First-principles data

We ran PBEsol on Na4IF3 (Pm-3m) (remark: doubtful: the cell and its end members may not have kept one structure) and found that its ΔE_mix vs. Fm3̄m NaI and Fm3̄m NaF is 346.5 meV/atom.